Computed values

We ran r2SCAN on CdMgO2 (No. 8) (at 600 K) and found that its cutoff frequency for 50% of the phonon heat transport in 100 nm grains is 76 cm⁻¹ and its cutoff frequency for 90% of the phonon heat transport in 100 nm grains is 254 cm⁻¹.
When Zn3P2S8 (No. 118) (at 600 K) is calculated with r2SCAN, the cutoff frequency for 50% of the phonon heat transport in 100 nm grains is 46 cm⁻¹ and the cutoff frequency for 90% of the phonon heat transport in 100 nm grains is 72 cm⁻¹.
We ran r2SCAN+rVV10 on Ga2SeS (P-3m1) (at 300 K) and found that its cutoff frequency for 50% of the phonon heat transport in 100 nm grains is 75 cm⁻¹ and its cutoff frequency for 90% of the phonon heat transport in 100 nm grains is 128 cm⁻¹.
When titanium pyroarsenate (TiAs2O7) (No. 14) (at 300 K) is calculated with r2SCAN, the cutoff frequency for 50% of the phonon heat transport in 100 nm grains is 73 cm⁻¹ and the cutoff frequency for 90% of the phonon heat transport in 100 nm grains is 262 cm⁻¹.
When CaBa2SeO6 (No. 225) (at 600 K) is calculated with r2SCAN, the cutoff frequency for 50% of the phonon heat transport in 100 nm grains is 83 cm⁻¹ and the cutoff frequency for 90% of the phonon heat transport in 100 nm grains is 290 cm⁻¹.
When RuCoSr2O6 (No. 12) (at 300 K) is calculated with r2SCAN+U, the cutoff frequency for 50% of the phonon heat transport in 100 nm grains is 116 cm⁻¹ and the cutoff frequency for 90% of the phonon heat transport in 100 nm grains is 294 cm⁻¹.
We ran r2SCAN+U on Sr2Mn(BO3)2 (C2/m) (at 600 K) and found that its cutoff frequency for 50% of the phonon heat transport in 100 nm grains is 76 cm⁻¹ and its cutoff frequency for 90% of the phonon heat transport in 100 nm grains is 299 cm⁻¹.
When BaY2PtO5 (P4/mbm) (at 300 K) is calculated with r2SCAN, the cutoff frequency for 50% of the phonon heat transport in 100 nm grains is 92 cm⁻¹ and the cutoff frequency for 90% of the phonon heat transport in 100 nm grains is 370 cm⁻¹.
We ran r2SCAN on aluminogermanate sodalite Al3Li4Ge3O12Cl (at 300 K) and found that its cutoff frequency for 50% of the phonon heat transport in 100 nm grains is 60 cm⁻¹ and its cutoff frequency for 90% of the phonon heat transport in 100 nm grains is 146 cm⁻¹.
We ran r2SCAN on MgIn2(BO3)2 (P-1) (at 600 K) and found that its cutoff frequency for 50% of the phonon heat transport in 100 nm grains is 70 cm⁻¹ and its cutoff frequency for 90% of the phonon heat transport in 100 nm grains is 259 cm⁻¹.
When Pd2MnZn2O8 (No. 12) (at 600 K) is calculated with r2SCAN, the cutoff frequency for 50% of the phonon heat transport in 100 nm grains is 74 cm⁻¹ and the cutoff frequency for 90% of the phonon heat transport in 100 nm grains is 234 cm⁻¹.
We ran r2SCAN+rVV10 on La2Te2S (No. 36) (at 300 K) and found that its cutoff frequency for 50% of the phonon heat transport in 100 nm grains is 49 cm⁻¹ and its cutoff frequency for 90% of the phonon heat transport in 100 nm grains is 103 cm⁻¹.